Crystal	Space group	System	Functional	Isotropic part of the surface stress tensor (positive for tension) [N/m]
orthorhombic TiRuSi	Ima2	(1 1 0)-oriented surface, outermost layer half a layer of Ru, subsurface Ti	DFT (r2SCAN)	-0.8